Calculated properties

We ran r2SCAN+rVV10 on the reaction Si-N + CH3OH → Si-OCH3 + H-N of one molecule with one Si-N bond in Si$_{36}$N$_{22}$C$_{28}$H$_{54}$ model of a-SiCN:H at 39 at% H (cleavage of one typical 1.72 Å bond between the attacked Si (bonded to 2 N, 2 C) and N (bonded to 3 Si, at 113° and 121° to the cleaved bond)) (remark: not checked against measurements; the glass is a bond-switching model) and found that its pre-reaction complex (PRC) formation energy from the free gas molecule and the empty glass host is -0.59 eV.